Simulation summary

According to r2SCAN, CaCu2In2 in C2/m has an ε2^inter(3 eV) of 11 and an ε2^inter(5 eV) of 5.0.
According to r2SCAN, ScCu4Sn in F-43m has an ε2^inter(3 eV) of 12 and an ε2^inter(5 eV) of 7.7.
According to r2SCAN, Y2Zn5Al3 in P-4m2 has an ε2^inter(3 eV) of 19 and an ε2^inter(5 eV) of 6.8.
According to r2SCAN, Nb2MoRh in P4/mmm has an ε2^inter(0.5 eV) of 62, an ε2^inter(0.75 eV) of 54, an ε2^inter(1 eV) of 39, an ε2^inter(1.25 eV) of 31, an ε2^inter(1.5 eV) of 46 and an ε2^inter(2 eV) of 37.